Simulation summary

r²SCAN+U run on monoclinic Cr1 Mg2 O6 W1 in P2₁/c, No. 14 finished: ratio of bulk modulus to shear modulus = 2.04, longitudinal sound velocity = 7.23 km/s, transverse elastic wave velocity vt = 3.93 km/s, average sound velocity = 4.39 km/s, Debye temperature TD = 605 K, minimum lattice thermal conductivity = 1.8 W/(m·K)
r²SCAN run on cubic Co6 Y12 Zn1 in Im3̄, No. 204 finished: average Bader charge of Y = 1.21 e, average Bader charge of Co = -1.82 e, average Bader charge of Zn = -2.21 e
r²SCAN run on chalcopyrite silver indium sulfide finished: basal-plane hole effective mass = 1.1 mₑ, hole eff. mass (c direction) = 0.53 mₑ
r²SCAN run on orthorhombic Fe1 Ni1 Y1 in Imma, No. 74 finished: density of states at the Fermi level = 0.73 per eV per atom
r²SCAN+rVV10 run on Sr8AsN4 in C2/m finished: stiffness coefficient c46 = 5.7 GPa
HSE06 run on Sb2OS2 in Cmc21 finished: calculated smallest valence-to-conduction band separation at the same k-point = 1.07 eV, calculated E_gap with SO coupling = 1.03 eV, calculated smallest direct gap including spin–orbit coupling (SOC) = 1.03 eV
r²SCAN+U run on GdNiO3 in R-3c finished: formation energy = -2.4 eV per atom
r²SCAN run on cubic Mo2 Ta1 Ti1 in Fm3̄m, No. 225 finished: ⟨V_Bader⟩(Ti) = 10.1 Å³, ⟨V_Bader⟩(Ta) = 16.4 Å³, ⟨V_Bader⟩(Mo) = 19.1 Å³
r²SCAN run on hexagonal Mg1 Sc5 Zn3 in P6₃/mcm, No. 193 finished: wavelength of the reflectance dip = 560 nm, reflectivity at the bottom of the spectral dip = 42 %
r²SCAN run on trigonal Mo₂C (dimolybdenum carbide) in P3̄m1, No. 164 finished: ⟨V_Bader⟩(Mo) = 14.2 Å³, ⟨V_Bader⟩(C) = 9.2 Å³
r²SCAN run on Ta4Nb4Tc in I4/mmm finished: Vzz(Ta) = 6.89 ×10²¹ V/m², (Vxx − Vyy)/Vzz at the Ta site = 0.71, magnitude of the Ta quadrupole coupling constant = 528 MHz, highest Ta NQR frequency = 107 MHz, Vzz(Nb) = -0.27 ×10²¹ V/m², (Vxx − Vyy)/Vzz at the Nb site = 0.09
r²SCAN run on Ca3Zn4Ge2 in C2/m finished: perceptual lightness L* = 81, colour parameter a* = -1, yellowness (b*) = 6, C*ab = 6
r²SCAN+rVV10 run on monoclinic Cr1 K1 P2 S4 Se3 in C2, No. 5 finished: conduction-band effective mass = 3.50 mₑ
r²SCAN+rVV10 run on C4H8Br4Si in P-421c finished: formation energy = -0.1 eV per atom
r²SCAN+rVV10 run on trigonal Cl2 Pb2 S1 in P3̄m1, No. 164 finished: electron occupation of the 6s subshell per lead atom = 2.0, normalized first moment of the occupied Pb 6s projected density of states about the VBM = -6.59 eV, electron occupation of the 6p subshell per lead atom = 1.4, electron occupation of the 3p subshell per sulfur atom = 4.8, normalized first moment of the occupied S 3p projected density of states about the VBM = -1.71 eV, electron occupation of the 3p subshell per chlorine atom = 5.4
r²SCAN run on rhombohedral Al1 Ga4 Zn2 in R3̄m, No. 166 finished: bulk resistivity times mean free path along the axis where the product is largest = 7.16 ×10⁻¹⁶ Ω m²
r²SCAN run on tetragonal Mn2 Si2 Th1 in I4/mmm, No. 139 finished: ε1 at 633 nm = 3.0, imaginary relative permittivity (2nk) at 633 nm = 25
r²SCAN+rVV10 run on orthorhombic Sb (antimony) in Pmma, No. 51 finished: reflectivity for light of wavelength 450 nm = 86 %, reflectivity for light of wavelength 550 nm = 85 %, reflectivity for light of wavelength 633 nm = 85 %, reflectivity for light of wavelength 650 nm = 85 %
r²SCAN run on cubic Er1 Ga3 in Pm3̄m, No. 221 (remark: metallic, and in good metals electrons carry most of the heat) finished: Wiedemann–Franz estimate of κe at T = 300 K = 51 W/(m·K), ratio of bulk modulus to shear modulus = 1.87, longitudinal sound velocity = 3.95 km/s, transverse elastic wave velocity vt = 2.20 km/s, average sound velocity = 2.45 km/s, Debye temperature TD = 276 K, minimum lattice thermal conductivity = 0.66 W/(m·K)
r²SCAN+rVV10 run on tetragonal Au1 Cs5 I4 in I4/m, No. 87 finished: average volume per atom = 54 Å³ per atom
HSE06 run on Li4FeZrO6 in C2 finished: calculated smallest valence-to-conduction band separation at the same k-point = 1.89 eV
r²SCAN+U run on orthorhombic Cr1 F6 Rb1 Sr1 in Imma, No. 74 finished: conduction-band effective mass = 2.30 mₑ
r²SCAN+U run on KMnF4 in P21/c finished: bulk modulus B = 43 GPa
r²SCAN+rVV10 run on monoclinic H2 Mn1 Te2 in C2/m, No. 12 finished: electron occupation of the 5p subshell per tellurium atom = 4.4, normalized first moment of the occupied Te 5p projected density of states about EF = -2.86 eV
r²SCAN run on hexagonal Mg3 Mn1 N3 in P6₃/mmc, No. 194 finished: E(VB) − E(VB−1) in the spin channel of the valence-band maximum = 0.07 eV
r²SCAN run on monoclinic B1 Co4 P3 in Pm, No. 6 finished: absorptive part of the interband relative permittivity at 0.5 eV = 3.5, absorptive part of the interband relative permittivity at 0.75 eV = 5.4, absorptive part of the interband relative permittivity at 1 eV = 8.5, absorptive part of the interband relative permittivity at 1.25 eV = 13, absorptive part of the interband relative permittivity at 1.5 eV = 16, absorptive part of the interband relative permittivity at 2 eV = 21
r²SCAN+rVV10 run on rhombohedral S6 Sr3 U1 in R3̄c, No. 167 finished: ⟨V_Bader⟩(Sr) = 19.0 Å³, ⟨V_Bader⟩(U) = 16.8 Å³, ⟨V_Bader⟩(S) = 32.4 Å³
r²SCAN run on ε-magnesium hydroxyphosphate finished: hydrostatic pressure coefficient of the energy gap = 48.1 meV/GPa, calculated slope of Eg versus the natural logarithm of volume = -5.45 eV, calculated slope of the minimum direct gap vs. ln(V/V0) = -5.45 eV, bulk modulus −V(∂P/∂V) = 113 GPa
r²SCAN+rVV10 run on monoclinic As1 Cr2 K2 Se6 in C2/m, No. 12 finished: average Bader charge of K = 0.80 e, average Bader charge of Cr = 1.28 e, average Bader charge of As = 0.72 e, average Bader charge of Se = -0.81 e
r²SCAN run on tetragonal Al4 Au3 La2 Ni1 in P4̄m2, No. 115 finished: magnitude of the Ni quadrupole coupling constant = 1.92 MHz, highest Ni NQR frequency = 0.962 MHz
r²SCAN+rVV10 shifted to the HSE06 gap run on rhombohedral H₂Si₂O₃ (hydrogen silsesquioxane) in R3̄, No. 148 finished: threshold energy for direct absorption of 1 per micrometer = 8.81 eV, calculated absorption threshold measured from the band-gap energy = 0.72 eV, threshold energy for direct absorption of 10 per micrometer = 8.99 eV, direct absorption coefficient at 589 nm = 0.00 per μm, ideal PCE at 0.5 μm absorber thickness (direct transitions only) = 0.0 %
r²SCAN+U+rVV10 shifted to the HSE06 gap run on trigonal Cl6 Cr1 Sr1 Tl1 in P3̄1c, No. 163 finished: RI at 589 nm (polarization ⊥ c) = 1.91, index of refraction along c at a wavelength of 589 nm = 1.89